We ran r²SCAN+rVV10 on CAs2O5 (P213) and found that its calculated density is 3.34 g/cm^3, its formation energy ΔEcp relative to the most competing phases is 75 meV per atom and its cohesive energy Ec is 4.77 eV/atom.